{"compound": "SrPb5Se6", "space_group": "C2/m", "method": "DFT (r2SCAN)", "calculated direct gap E_g,dir [eV]": 1.234}
{"compound": "monoclinic BaO6", "space_group": "#15", "system": "+1.2% shear strain between [001] and [010]", "method": "DFT-PBEsol", "electronic density of states near the Fermi level (within about 0.4 eV) [states/eV per atom]": 0.729, "energy relative to the unstrained structure [meV per atom]": 0.028, "shear stress σ_s [GPa]": 0.216}
{"compound": "cubic Fe2MnPd", "space_group": "#225", "system": "at 20 GPa", "method": "DFT-PBEsol", "a-axis length [Å]": 5.648, "density [g/cm^3]": 10.07, "mean NN distance [Å]": 2.446, "shortest Pd–neighbor distance in the first coordination shell [Å]": 2.446, "longest center-to-vertex distance in the Pd coordination polyhedron [Å]": 2.446}
{"compound": "cubic LiHfRhGe", "space_group": "#216", "method": "DD-r2SCANH", "calculated band gap [eV]": 2.1}
{"compound": "tetragonal FeCo2Ir2ZnGa2", "space_group": "#99", "method": "DFT (r2SCAN)", "magnetic moment [μ_B/atom]": 0.6}
{"compound": "tetragonal Sc5RhZn4", "space_group": "#123", "method": "DFT-PBEsol", "E_form [eV per atom]": -0.5}
{"compound": "C48H20Cl4", "space_group": "P-1", "method": "rVV10", "E_form [eV per atom]": -0.1}
{"compound": "Fe2Pd6Au", "space_group": "Fmmm", "system": "spins alternating (010) planes", "method": "DFT-PBEsol", "mean atomic volume [Å^3/atom]": 14}
{"compound": "hexagonal Zr4AlCdC2", "space_group": "#187", "method": "PET-MAD-S 1.6 (machine-learned potential)", "remark": "without LO-TO splitting", "highest phonon wavenumber at q = 0 (without LO–TO splitting) [cm^-1]": 558}
{"compound": "tetragonal InMn2Rh3", "space_group": "#123", "system": "-1.6% uniaxial strain along [001]", "method": "MACE-MPA-0 (machine-learned potential)", "energy relative to the unstrained structure [meV per atom]": 1.433, "axial stress under uniaxial loading (tensile positive) [GPa]": -1.943}
{"compound": "tetragonal TiNbAs", "space_group": "#129", "method": "HISS", "calculated band gap [eV]": 0.0}
{"compound": "ZrTi2Se6", "space_group": "P-31m", "system": "on the lattice of ZrSn2Se6", "method": "MS-PBEl", "calculated band gap [eV]": 0.4}
{"compound": "monoclinic C10H8N2S2", "space_group": "#14", "system": "at 3 GPa", "method": "GW (G0W0 from r2SCAN)", "calculated direct gap E_g,dir [eV]": 4.527}
{"compound": "cubic Ba4Ga6O12S", "space_group": "#217", "method": "mTASK", "conduction-band effective mass [m_0]": 0.50}
{"compound": "trigonal Ni3In2", "space_group": "#164", "method": "r2SCAN+SOC", "calculated band gap [eV]": 0.0}
{"compound": "monoclinic Cu2HgZrS2Te2", "space_group": "#5", "method": "hybrid DFT (HSE06)", "calculated band gap [eV]": 1.0}